Calculated properties

We ran AMSET without the carriers' screening of phonons (r2SCAN's bands fitted to HSE06's, with spin-orbit coupling) on monoclinic ordered Mg0.5Hg0.25Zn0.25Sb (Pc) (temperature: 600, bands: hse06, carriers: electrons, doping: 19) and found that its Seebeck coefficient with 10¹⁹ electrons per cm³ at 600 K by AMSET is -358 μV/K, its peak power factor with electrons at 600 K by AMSET is 46.8 μW/(cm K²), its peak power factor with electrons at 600 K by AMSET along the best axis is 51.9 μW/(cm K²), its ratio of the best axis's peak power factor with electrons at 600 K by AMSET to the worst axis's at that doping is 1.4 and its peak figure of merit with electrons at 600 K for an assumed lattice is 1.42. We ran AMSET without the carriers' screening of phonons (r2SCAN's bands fitted to HSE06's, with spin-orbit coupling) on orthorhombic ordered AuIn0.5Ga0.5Te2 (I222) (temperature: 600, bands: hse06, carriers: electrons, doping: 19) and found that its Seebeck coefficient with 10¹⁹ electrons per cm³ at 600 K by AMSET is -220 μV/K, its peak power factor with electrons at 600 K by AMSET is 10.2 μW/(cm K²), its peak power factor with electrons at 600 K by AMSET along the best axis is 11.8 μW/(cm K²), its ratio of the best axis's peak power factor with electrons at 600 K by AMSET to the worst axis's at that doping is 1.7 and its peak figure of merit with electrons at 600 K for an assumed lattice is 0.45. When cubic RaPo (Fm-3m) (temperature: 600, bands: hse06, carriers: electrons, doping: 19) is calculated with AMSET without the carriers' screening of phonons (r2SCAN's bands fitted to HSE06's, with spin-orbit coupling), the Seebeck coefficient with 10¹⁹ electrons per cm³ at 600 K by AMSET is -317 μV/K, the peak power factor with electrons at 600 K by AMSET is 10.2 μW/(cm K²), the peak power factor with electrons at 600 K by AMSET along the best axis is 10.2 μW/(cm K²), the ratio of the best axis's peak power factor with electrons at 600 K by AMSET to the worst axis's at that doping is 1.0 and the peak figure of merit with electrons at 600 K for an assumed lattice is 0.39. We ran AMSET without the carriers' screening of phonons (r2SCAN's bands fitted to HSE06's, with spin-orbit coupling) on rhombohedral Cu3AgSnP10 (R3m) (temperature: 600, bands: hse06, carriers: electrons, doping: 19) and found that its Seebeck coefficient with 10¹⁹ electrons per cm³ at 600 K by AMSET is -273 μV/K, its peak power factor with electrons at 600 K by AMSET is 45.0 μW/(cm K²), its peak power factor with electrons at 600 K by AMSET along the best axis is 61.4 μW/(cm K²), its ratio of the best axis's peak power factor with electrons at 600 K by AMSET to the worst axis's at that doping is 4.3 and its peak figure of merit with electrons at 600 K for an assumed lattice is 0.87.